## first transition state in the aqueous oxidation of the Si-Si bond of SiH(OH)-SiH2 in the ring SiH(OH)(SiH2)3 (a cluster model of amorphous silicon) by HO2⁻, 3 further explicit waters, etchant at 1 mol/L, multistep oxidation; at this point: Si-O forms
B3LYP-D4/C-PCM results
Si-Si bond distance (bond to the leaving group): 2.358 Å
absolute value of the imaginary frequency: 101 cm⁻¹
d(Si–O) of the forming bond: 2.309 Å
bond angle between the attacking and departing groups: 79 °

## copper (space group Fm3̄m), chlorine atoms randomly occupying copper lattice sites, 2.9 for every 100 atomic sites of the perfect crystal
DFT (PBEsol) results
crystal density: 9.03 g cm⁻³
volume change relative to the perfect crystal with the same number of lattice sites (uncertainty at least 0.5 percentage points): 2.4 %

## elementary step CH₃C(CH)CHC(CH₂)CH₂* + O* → CH₃C(C)CHC(CH₂)CH₂* + OH* on Ru(101̄5)
harmonic transition-state theory on rev-vdW-DF2 results
remark: this method missed its lab check on barriers
log10 of the forward reaction rate per site in s⁻¹ at unit coverages and 200 °C: 3.1
log10 of the forward reaction rate per site in s⁻¹ at unit coverages and 300 °C: 4.8
log10 of the forward reaction rate per site in s⁻¹ at unit coverages and 400 °C: 6.0
log₁₀(k_−1/s⁻¹), reverse step, per site with θ = 1 for each reacting adsorbate, T = 300 °C: 1.8

## rhodium aluminide (space group Pm3̄m), N interstitial (Nᵢ), ground-state configuration, N adjacent to 2 Rh and 4 Al
r2SCAN meta-GGA results
remark: rough, from a coarse k-mesh
defect relaxation volume: 10.4 Å³